First-principles data

## ZrSiO₄ glass, one Ar atom, at one cell's bottleneck, in a ring of 5 Zr, 4 Si and 9 O atoms, centred 1.83 Å from the nearest atom of the undisturbed glass, closest contact Ar to O 2.57 Å, at the transition state
r²SCAN+rVV10 results
remark: a learned potential made the glass; bonds of the glass change
q_Bader(Ar): -0.01 e
maximum atomic displacement of the glass: 1.34 Å
distortion energy of the glass matrix: 1.00 eV

## amorphous indium gallium zinc oxide with an atomic ratio of In:Ga:Zn = 3:2:1, O atom (bonded to 1 Ga and 2 Zn at 1.80 to 1.95 Å), quenched structure 6, no defects
HSE06 on r²SCAN geometries results
remark: such values missed their lab check; a learned potential made the glass; the sign means little, as η is near 1
¹⁷O quadrupolar coupling constant C_Q: -4.35 MHz

## aqueous cleavage of the Si-C bond of SiF₃-C₂H₅ (a cluster model of a low-k film, as made or after a plasma) by water, associative mechanism, in pure water, 3 extra water molecules treated explicitly
DLPNO-CCSD(T)/CBS//B3LYP-D4 plus ωB97M-V/SMD solvation results
remark: this method missed its lab check; in ωB97M-V/SMD it lies below a neighboring minimum, so is no barrier from that side
Gibbs energy of activation Δ‡G for TS1 measured from the isolated reactants (formation of the Si-O bond, 25 °C): 34.8 kJ/mol

## tungsten monocarbide (WC) (P6̄m2, hexagonal), In_W, chemical potentials bounded by the elemental phases or spontaneous vacancy formation, competing compounds not considered
PBEsol on r²SCAN geometries results
remark: not checked against measurements
heat of solution of bulk indium at the W-rich limit: 5.95 eV
heat of solution of bulk indium at the C-rich limit: 5.46 eV

## interstitial H near the interface of amorphous Al2O3 on monolayer MoS2, 0.4 Å into the monolayer MoS2 from interface 2, bonded to 1 O at charge +1, bonded to 1 Al at charge -1
HSE06+D3(BJ) results
remark: one site in one model; not converged with the cell's size; its depth differs with its charge; this method missed its lab check; includes rebonding
configuration coordinate displacement ΔQ for the +1/-1 transition: 13.2 amu^½ Å

## O replacing a dangling-bond N atom whose back-bonds go to two Ga and one Al, near an interface of Si₃N₄ on polar Al₀.₂₅Ga₀.₇₅N, depth 1.1 Å in the Al₀.₂₅Ga₀.₇₅N, N-polar (0001̄) face against Si₃N₄, interface 2
HISS results
remark: one site in one model; not checked against measurements
passivation reaction energy (negative if exothermic) exchanging atoms with O₂ molecules and N₂ molecules at a Fermi level at mid-gap of Al₀.₂₅Ga₀.₇₅N: -4.46 eV

## pristine (001) facet of C54-type TiSi₂, surface Ti atom (bonded to 8 Si, and to N of the adsorbate; 0.1 Å above the adsorbate-free surface's top heavy atom; one of 2 alike) beside reacted TiCp(NMe2)3 (split into C6H18N3Ti (on Si and Ti) and C5H5 (on Ti)), θ = 0.64 nm⁻²
PBEsol ΔSCF on r²SCAN+rVV10 geometries results
remark: its lab check passed, but had no case like this; the thin slab distorts; the surface is metastable, as it has a lower form; its calibration, in a metal, may not carry over; other products may be lower
Ti 2p3/2 binding energy (referenced to the Fermi level, calibrated to one measured line): 454.04 eV

## isolated Fe adatom at the A-type step (square microfacet) of Au(111)
r²SCAN+rVV10 results
remark: this method missed its lab check on metal adatoms; one such structure, met by chance
E_ads relative to the isolated atom, incorporated or surface-restructured configuration: -4.027 eV

## amorphous gallium zinc oxide with an atomic Ga:Zn ratio of 1:2, O atom (bonded to 2 Ga and 1 Zn; 3.45 Å from the defect) at an O vacancy (charge +2; the missing O was bonded to 1 Ga and 2 Zn; nearest metals Ga at 1.9 Å, Zn at 2.6 Å, Zn at 3.0 Å, Ga at 3.0 Å and Zn at 3.6 Å)
HSE06 on r²SCAN geometries results
remark: such values missed their lab check; a learned potential made the glass
¹⁷O quadrupolar coupling constant C_Q: 4.62 MHz

## tantalum(IV) carbide (TaC) (Fm3̄m, cubic), S bound to the C vacancy, S coordinated by 6 Ta and 12 C
DFT (r2SCAN) results
shortest S-Ta interatomic distance: 2.46 Å
shortest S-C interatomic distance: 3.16 Å
off-center displacement of S from the vacancy at the nearest ideal C site: 0.00 Å

## O-covered Mo(110) (0.50 ML, threefold sites, 2×1), Cl atom (bonded to Hf, and to 2 Mo of the surface) of intact adsorbed HfCp2Cl2, θ = 0.89 nm⁻²
r²SCAN ΔSCF on r²SCAN+rVV10 geometries results
remark: its lab check passed, but had no case like this
Cl 2p3/2 binding energy (referenced to the Fermi level, calibrated to one measured line): 198.97 eV

## gaseous Sb(NEtMe)2(OH), name: bis(ethylmethylamido)(hydroxo)antimony
binary-encounter-Bethe (BEB) theory on G0W0 levels//ωB97X-D3(BJ) results
remark: not checked against measurements
peak position of the electron-impact ionization cross section: 73 eV

## hydroxylated monoclinic ZrO2(001), with 7.5 bridging OH per nm², N atom (in C6H18N3Zr; bonded to 2 C and Zr, and to Zr of the surface) of the adsorbed product of the step O-H* + Zr(NMe2)4 → O-Zr(NMe2)3* + HNMe2, coverage 0.93 per nm²
PBEsol ΔSCF on r²SCAN+rVV10 geometries results
remark: not checked against measurements; the product may have lower forms
core-level shift (CLS) of N 1s relative to N with 2 C and one Zr as bonded neighbours in the isolated Zr(NMe2)4 molecule: -0.07 eV

## 4H-carborundum, C_Si–Cl_C center, 4H polytype, charge 0, spin 1/2, on the hexagonal site of C and the quasi-cubic site of Si, about Cs symmetry, nucleus: C with 4 Si at 1.83 to 1.91 Å, 1.83 Å from the atom with the most spin, mean of 2 alike
PBEsol on HSE06 geometries results
¹³C isotropic hyperfine parameter a_iso: 21.7 MHz
dipolar ¹³C hyperfine coupling constant T (A∥ = a_iso + 2T): 1.91 MHz
N↑ − N↓ in the atom's Voronoi cell: 0.031 electrons

## elementary step MoF₅* → MoF₄* + F* on the Si termination of tetragonal MoSi₂(112) at 5.6 nm⁻² I precoverage, slab area 1.24 × 10⁻¹⁴ cm² per cell
RPBE//rev-vdW-DF2 results
remark: the surface itself rearranges; the layer rearranges into a higher form than its reference, and a lower one may exist; the search may have missed a lower arrangement of the layer; further bonds break past the saddle; the reactant is unbound in this method, so this means little
forward activation barrier from the adsorbed reactant: 1.50 eV

## IM2 (aqueous Mo–O cleavage by HF₂⁻, MoO₂(OH)-OMoO₂OH cluster model of MoO₃), 2 further explicit waters, etchant at 1 mol/L, a path on which the metal first binds the new group; at this point: with the bond whole and a new group other than water on the metal
ωB97M-V/SMD//B3LYP-D4 results
Mo-O WBO (bond to leaving group): 0.78
intrinsic atomic orbital partial charge on the central molybdenum atom: 1.94 e
IAO-derived partial atomic charge on the O being displaced: -0.81 e

## addition reaction WO₂Cl₂ + H₂S → WO(OH)(SH)Cl₂ in the gas phase
ωB97M-V//ωB97X-D3(BJ) results
remark: not checked against measurements
reaction enthalpy ΔHr (298 K): -12.1 kJ/mol
reaction Gibbs energy ΔrG at 100 °C and 1 bar: 43.4 kJ/mol
reaction Gibbs energy ΔrG at 200 °C and 1 bar: 58.2 kJ/mol
reaction Gibbs energy ΔrG at 300 °C and 1 bar: 72.7 kJ/mol
reaction Gibbs energy ΔrG at 400 °C and 1 bar: 87.0 kJ/mol

## NbAl3 (I4/mmm), Y on Nb's site, rich limits set by the pure elements or spontaneous vacancies, ignoring other compounds
DFT (r2SCAN) results
remark: not checked against measurements
heat of solution of bulk yttrium at the Nb-rich limit: 1.54 eV
heat of solution of bulk yttrium at the Al-rich limit: -0.38 eV

## cuprite (red copper oxide), Mg_Cu, spin-polarized, total moment 1 μB at charge state 0 and 0 μB at charge state -1, not the lowest-energy structure but a metastable one at charge state 0
hybrid DFT (HSE06) results
configuration coordinate displacement ΔQ for the 0/-1 transition: 3.16 amu^½ Å
largest atomic displacement between the 0 and -1 charge states: 0.23 Å

## second transition state (TS2) of Si–Si bond oxidation by H₂SO₅ in water, SiHF₂–SiH₃ cluster model of Si, 3 further explicit waters, etchant at 1 mol/L, its parts already together, multistep oxidation; at this point: Si-O forms, Si-Si breaks, O-O breaks and H transfer
B3LYP-D4/C-PCM results
internuclear distance of the scissile Si–Si bond to the leaving group: 2.416 Å
magnitude of the imaginary vibrational frequency: 401 cm-1

## amorphous In-Ga oxide (In:Ga = 1:1), O atom (bonded to 3 In and 1 Ga; 3.24 Å from the defect) at an O vacancy (charge 0; the missing O was bonded to 2 In and 2 Ga; nearest metals Ga at 1.3 Å, In at 1.9 Å, In at 2.2 Å, Ga at 2.6 Å and Ga at 3.6 Å)
LAK on r²SCAN geometries results
remark: such values missed their lab check; a learned potential made the glass
¹⁷O quadrupolar coupling constant C_Q: 1.59 MHz

## boundary diffusion of the substitutional-Ti/Al-site-vacancy pair along the Σ3 (112) symmetric tilt boundary with [11̄0] tilt axis in CsCl-type RhAl
DFT-PBEsol results
remark: not checked against measurements
E_seg relative to the same defect in bulk RhAl (negative = bound): -0.02 eV

## α-cristobalite SiO₂(101) with an F coverage of 4.9 nm⁻², etch step (*O)2SiF2 + Cl(g) → (*O)SiClF2 + *O• (Cl• breaking the Si-O back bond, from the Si side; once the site has reacted with 1 HF), periodic surface cell, 1.63 nm² in area
transition-state theory on HSE06-D3(BJ)//r²SCAN+rVV10 with a CCSD(T) cluster correction results
remark: this method missed its lab check on barriers; semilocal DFT tends to lower or remove radicals' barriers
log10 of the first-order rate constant in s⁻¹ for reaction of the adsorbed reactant at 25 °C: -21.8

## gas-phase ion-pair formation e⁻ + Ga(NH2)(NHtBu)2 → Ga(NH2)(NHtBu)⁻ + NHtBu⁺ (rearranged) + e⁻
PBE0-D3(BJ)//ωB97X-D3(BJ) results
remark: not checked against measurements
0 K thermochemical limit for the reaction: 6.89 eV